Q: What does LDA give for monoclinic ordered BaSe0.6S0.2Te0.2 in Cm (remark: doubtful: it includes the strain energy of another functional's geometry)?
A: The ΔH_mix relative to Ba5Se4Te (I4/m) and Ba5S4Te (I4/m) is 2.877 meV atom⁻¹.

Task: estimate the PBEsol result for monoclinic ordered BaSe0.2S0.6Te0.2 in Cm.
Answer: ΔH_mix relative to Ba5Se4Te (I4/m) and Ba5S4Te (I4/m) 2.673 meV atom⁻¹